HSE06 run on Ba2SrY3Ag3Sn3 in Imm2 finished: volume = 30 Å³/atom
PET-MAD-S 1.6 (machine-learned potential) run on CoPd2PtSi5 in P3m1, No. 156, uniaxial [0001] strain of -3% finished: energy relative to the unstrained cell = 4.751 meV/atom, uniaxial stress, positive in tension = -2.886 GPa
OFR2 run on AlAu6La2 in P-3m1, No. 164, uniaxial [0001] strain of +1.6% finished: theoretical band gap = 0.0 eV
r2SCAN run on Hf3TiCr2Si4 in Amm2, +2% uniaxial strain along [100] finished: lattice constant a = 3.829 Å, lattice constant b = 9.113 Å, lattice constant c = 8.938 Å, density = 8.516 g/cm³, mean distance to the nearest neighbour = 2.485 Å, shortest distance from Ti to its first shell of neighbours = 2.540 Å
PBEsol+DMFT run on Ca2Pd3O5 in Cmmm, at 15 GPa finished: largest lasting moment of a d shell in the paramagnet = 0.106 μB, largest instantaneous moment of a d shell = 0.944 μB, mass enhancement of the quasiparticles = 1.213
r2SCAN run on CsH2O8P2Sc in P21/c, No. 14, uniaxial [100] strain of +1.5% (remark: without LO-TO splitting) finished: highest zone-center phonon = 3628 cm-1
WC run on Pb5SnTe6 in C2/m, No. 12 finished: theoretical smallest direct gap = 0.459 eV
MACE-MPA-0+D3(BJ) (machine-learned potential) run on ZrSn2S3Se3 in Cm finished: shear modulus (Hill average) = 19.97 GPa, Young's modulus (Hill average) = 50.00 GPa, Poisson's ratio (Hill average) = 0.252